GAM gives ZrHfTa3Co in I4/mmm (remark: doubtful: it includes the strain energy of another functional's geometry) a mixing energy relative to ZrHf₄Co and ZrTa₄Co in the P4/mmm structure of 10.43 meV atom⁻¹. DFT (r2SCAN) gives ZrHf₃TaCo in Imm2, no. 44 (remark: doubtful) a mixing energy relative to ZrHf₄Co and ZrTa₄Co in the P4/mmm structure of -40.70 meV atom⁻¹. GAM gives ZrHf₂Ta₂Co in I4̄m2, no. 119 (remark: doubtful: it includes the strain energy of another functional's geometry) a mixing energy relative to ZrHf₄Co and ZrTa₄Co in the P4/mmm structure of 15.78 meV atom⁻¹.